When orthorhombic TiTa2MoSi8 in Pmm2 is calculated with PBE, the density of states within about 0.4 eV of the Fermi level is 0.451 states/eV per atom.

We ran LDA on orthorhombic HfZr2C3 in Immm and found that its density of states within about 0.4 eV of the Fermi level is 0.160 states/eV per atom.

When C15 HfW2 in Fd-3m is calculated with PBE, the density of states within about 0.4 eV of the Fermi level is 0.441 states/eV per atom.

We ran rev-vdW-DF2 on a neutral vacancy on the N sublattice (site 3 of 4) in orthorhombic Ta5NbN6 in Pmm2 (24-atom cell) and found that its density of states within about 0.4 eV of the Fermi level is 0.257 states/eV per atom.

When a vanadium dopant on a Nb site in delta′-niobium nitride (1 in 18) is calculated with PBE, the density of states within about 0.4 eV of the Fermi level is 0.225 states/eV per atom.

We ran PBEsol on a Sc dopant on a Hf site in tetragonal HfZrAl6 in I4mm (20% Sc) and found that its density of states within about 0.4 eV of the Fermi level is 0.282 states/eV per atom.

We ran PBEsol on neutral antisite Zn on the Ti sublattice in tetragonal Ti2PdZn in P4/mmm (under +2% of biaxial strain in the (001) plane, 32-atom cell) and found that its density of states within about 0.4 eV of the Fermi level is 1.072 states/eV per atom.

We ran PBEsol on Nb2P2SeS in Imm2 and found that its density of states within about 0.4 eV of the Fermi level is 0.500 states/eV per atom and its energy of mixing from NbPSe and NbPS in the Immm structure is 15.14 meV/atom.

When Nb2WMoS8 in Pmm2 is calculated with PBE+D3(BJ), the density of states within about 0.4 eV of the Fermi level is 0.438 states/eV per atom.

When Si2CGe in P3m1 is calculated with PBEsol, the density of states within about 0.4 eV of the Fermi level is 0.215 states/eV per atom.

We ran r²SCAN+rVV10 on an As dopant on a P site (next to 2 Mo and 4 W) in orthorhombic TaWMo2P4 in Pmm2 (under -0.8% of biaxial strain in the (001) plane (on the ordered crystal's own axes), 25% As) and found that its density of states within about 0.4 eV of the Fermi level is 0.348 states/eV per atom.

When a neutral vacancy on the Ge sublattice in Heusler LiPd2Ge in Fm-3m (32-atom cell) is calculated with r2SCAN, the density of states within about 0.4 eV of the Fermi level is 0.438 states/eV per atom.

When Zn substituting for Al in RhCuAl4 in I422 (1 in 16) is calculated with MS2, the density of states within about 0.4 eV of the Fermi level is 0.415 states/eV per atom.

We ran PBE on a neutral vacancy on the Si sublattice in rhombohedral PbGeCSi in R3m (28-atom cell) and found that its density of states within about 0.4 eV of the Fermi level is 0.294 states/eV per atom.

We ran AM05 on a neutral vacancy on the Ti sublattice in tetragonal TaTiCN in P4/mmm (32-atom cell) and found that its density of states within about 0.4 eV of the Fermi level is 0.325 states/eV per atom.

When trigonal MoAlSi in P3212 is calculated with r2SCAN, the density of states within about 0.4 eV of the Fermi level is 0.422 states/eV per atom.

When tetragonal PtNiCu6 in P4/mmm is calculated with r2SCAN (remark: doubtful: the average over energy may be far from the value at the Fermi level itself, and can even change the other way), the density of states within about 0.4 eV of the Fermi level is 0.562 states/eV per atom.

When a Cd dopant on a Bi site in Laves phase RbBi2 (6.25% Cd) is calculated with PBE (remark: doubtful), the density of states within about 0.4 eV of the Fermi level is 0.424 states/eV per atom.

We ran r²SCAN+D3(BJ) on a neutral vacancy on the S sublattice (next to 3 Ti) in hexagonal NbTiS4 in P-6m2 (24-atom cell) (remark: doubtful: the cells may differ in a second way, such as a distortion that only some of them made, so their differences needn't come from the stated change) and found that its density of states within about 0.4 eV of the Fermi level is 0.419 states/eV per atom.

When LiCuBi2O6 in R32 is calculated with SCAN, the density of states within about 0.4 eV of the Fermi level is 0.294 states/eV per atom.

When a Cl dopant on a S site (site 2 of 6) in monoclinic TaMo3S6Se2 in Pm (1 in 12) is calculated with PBE+D3(BJ) (remark: doubtful), the density of states within about 0.4 eV of the Fermi level is 0.154 states/eV per atom.

When a Sb dopant on a Se site (site 5 of 5) in monoclinic Pt3SSe5 in Cm (1 in 15) is calculated with r2SCAN (remark: doubtful: the average over energy may be far from the value at the Fermi level itself, and can even change the other way), the density of states within about 0.4 eV of the Fermi level is 0.199 states/eV per atom.

When cubic potassium in Im-3m is calculated with rSCAN, the density of states within about 0.4 eV of the Fermi level is 0.757 states/eV per atom.

When a neutral vacancy on the Ta sublattice (site 1 of 4) in orthorhombic Ta3CN2 in Pmm2 (24-atom cell) is calculated with r2SCAN, the density of states within about 0.4 eV of the Fermi level is 0.308 states/eV per atom.